DFT results

* tetragonal ScZr2SnC in P4/mmm, No. 123: DFT (r2SCAN) Drude plasma frequency 3.59 eV, RMS Fermi velocity 3.94 ×10⁵ m/s, electrical resistivity times electron MFP 15.8 ×10⁻¹⁶ Ω m², lowest plasma frequency ωp 3.48 eV, plasma frequency along the direction where it is highest 3.80 eV, ρ0λ along the best axis 13.8 ×10⁻¹⁶ Ω m²
* orthorhombic TiAuGa in Cmcm, No. 63: hybrid DFT (HSE06) computed energy band gap 0.00 eV
* Mg2In2Se5 in P-3m1: r2SCAN+rVV10 shifted to the HSE06 gap computed E_onset − Eg 0.39 eV, threshold energy for direct absorption of 10 per micrometer 3.00 eV, direct absorption coefficient at 589 nm 2.2 per μm, limiting efficiency of a 0.5-micrometre-thick solar cell based on the direct absorption spectrum 23.5 %
* tetragonal HfTi2PdN in P4/mmm, No. 123: DFT (r2SCAN) density of states at the Fermi level 0.47 per eV per atom